B2 Ba1 Ir1 Rh1 in I4̄m2, no. 119, (100) facet, thickness t = 3.9 Å by HSE12s -> calculated electronic band gap 0.00 eV
PuIn in P4/mmm, (110) surface, 6.6 Å film by HSE06 (remark: doubtful: it includes the strain energy of another functional's geometry) -> surface energy σ 0.64 J/m²
Cr1 Rh3 in Pm3̄m, no. 221, Cd replacing Rh (CdRh), site fraction 1/24 by r2SCAN (remark: doubtful) -> substitutional energy 0.64 eV
Cu4 Pt1 Ti1 in F4̄3m, no. 216, Sc replacing Ti (ScTi), site fraction 1/4 by PBEsol -> density of states N(E) averaged over approximately E_F ± 0.4 eV 0.505 states/eV per atom
Br1 Po1 Rh1, neutral vacancy on the Br sublattice (VBr) in a sheet, 36-atom supercell by HISS -> IP 4.79 eV
Ca2 O6 Pb1 Sn1 in P2₁/c, no. 14 by AM05 (remark: doubtful: it includes the strain energy of another functional's geometry) -> formation energy -1.97 eV atom⁻¹
Al2 Mg1 Se4, atomically thin sheet by HSE06 -> calculated largest gap near E_F 2.230 eV, calculated energy gap between occupied and unoccupied states 2.230 eV
Cd2Zn3O5 in Imm2, Ag substituting for Cd, 1 in 6 by LDA -> M_tot per cell 0.996 Bohr magnetons, largest local magnetic moment (spin contribution) 0.280 Bohr magnetons
Mg1 O3 V1 in Cmcm, no. 63, W replacing vanadium (W_V), site fraction 1/8 by BEEF-vdW (remark: doubtful: it includes the strain energy of another functional's geometry) -> substitutional energy 3.18 eV
Be1 Cd1 Hg6 Se8 in P4̄2m, no. 111, neutral interstitial Hg (Hgᵢ), 32-site supercell, all Δμ = 0 relative to the elemental phases by PBEsol -> energy of formation 1.51 eV
A15 V3Pd in Pm-3n, Zn substituting for V, 4.17% Zn by r2SCAN -> a 4.781 Å, ⟨d⟩ from the doped site to its 14 NNs 2.788 Å, ΔV_atom/V_atom -0.007 %
Au2 Co1 Cu1 Sn4 in P3m1, no. 156, (112̄0) facet, thickness t = 4.1 Å by PET-OMat-S (machine-learned potential) -> surface energy σ 0.69 J/m²
Ag6 Ca1 Y2 in P6/mmm, no. 191, (101̄0) facet, thickness t = 21.0 Å by LDA -> work function 3.72 eV
CaMg5Se6 in C2/m, neutral Se interstitial, 36-atom cell, from the pure elements by BEEF-vdW (remark: doubtful: it includes the strain energy of another functional's geometry) -> energy of formation 2.25 eV
O6 Sc2 Sr1 Ti1 in Pmn2₁, no. 31, neutral H interstitial defect (Hᵢ), 40-site supercell, all Δμ = 0 relative to the elemental phases by PBEsol -> energy of formation 1.06 eV
Co1 Fe3 Ta2 in P6₃/mmc, no. 194, (101̄0) facet, thickness t = 8.1 Å by EAM (force field) -> surface energy σ 2.52 J/m²